At the DFT-r2SCAN level, the (1 0 0) CaBaH₄ surface [P1̄, no. 2] shows an ionisation energy of 4.80 eV.
According to DFT-r2SCAN, MgPt5Ag3 [P31m] (slab: large) has a *H₂O adsorption energy ΔE from r2SCAN of -0.80 eV, a *NH₃ adsorption energy ΔE from r2SCAN of -0.96 eV and a r2SCAN adsorption energy difference (H₂O minus NH₃) of 0.16 eV.
According to r2SCAN+rVV10, MgSb2Te4 [Fd-3m] has a density of 5.34 g/cm^3, a decomposition energy (negative if stable) of 87 meV per atom and an E_coh of 2.79 eV atom⁻¹.
According to DFT-r2SCAN, the (0 0 1) In₇NaAs₆Te₂ surface [P4̄m2, no. 115] has a specific surface energy of 0.33 J m⁻².